Computed values

TlCeZnTe₃ (thallium cerium zinc telluride) (space group Cmcm) by r2SCAN+rVV10 => magnetic moment 0.00 μB per atom
intermetallic HfNbRu₂ (space group Pmma) by DFT-r2SCAN => magnetic moment 0.08 μB per atom
Nb₂FeB₂ (niobium iron boride) (space group Cmmm) by DFT-r2SCAN => magnetic moment 0.42 μB per atom
Mn(SeO₄)₂ (space group C2/m) by r2SCAN+rVV10 => magnetic moment 0.00 μB per atom
AgGaCl₅ (silver gallium chloride) (space group C2/c) by r2SCAN+rVV10 => magnetic moment 0.00 μB per atom
FeCr2Se4 (space group C2/m) by DFT-r2SCAN => magnetic moment 0.00 μB per atom
SrEuAmNbO₆ (space group P1̄) by DFT-r2SCAN => magnetic moment 1.30 μB per atom
Ra₂NpO₂(PO₄)₂ (space group C2/m) by r2SCAN+U => magnetic moment 0.07 μB per atom
Bi₂CuO₃(SO₄) (space group C2/c) by r2SCAN+U => magnetic moment 0.00 μB per atom
Sc₂CrTeO₈ (space group Cmmm) by DFT-r2SCAN => magnetic moment 0.00 μB per atom
Mn₃ZnCN (space group P3̄m1) by DFT-r2SCAN => magnetic moment 0.00 μB per atom
Cu3(TeO3)2F2 (space group C2/m) by r2SCAN+U+rVV10 => magnetic moment 0.00 μB per atom